First-principles data

With rev-vdW-DF2//r²SCAN+rVV10, we obtain for the reaction H2O(g) + H* → OH* + H2(g) (exchange with a surface group; the molecule's H atom bonds to the surface group's H atom, and the rest of the molecule stays on the surface) at a surface Ga atom on H-covered GaN(0001) (H on three top atoms in four, 1.05 nm² cell) (remark: not checked against measurements; a higher saddle may lie on the way; the saddle covers only part of the step) an activation energy with respect to the adsorbed reactant of 0.83 eV, an E_TS − E(separated reactants) of -0.35 eV and a reverse activation barrier measured from the adsorbed final state of 0.19 eV.